Task: estimate the PBEsol result for Ge3Si3C2 (Pm).
Answer: density of states within about 0.2 eV of the Fermi energy 0.197 states/eV per atom

Q: What does AM05+SOC give for La3Pd2O7 (I4/mmm, no. 139)?
A: The density of states within about 0.4 eV of the Fermi energy is 0.184 states/eV per atom.

Task: estimate the LDA result for Si2H2Cl4 (P21/c, no. 14).
Answer: electron effective mass 1.62 mₑ

Q: What does HSE06 give for Na2AgBi3ZrS8 (C2/m, no. 12)?
A: The a-axis length is 13.72 angstrom, the lattice constant b is 7.967 angstrom, the unit-cell parameter c is 8.104 angstrom, the density is 5.144 g/cm³, the avg. NN distance r_NN is 2.712 angstrom and the β (conventional cell) is 124.7 degrees.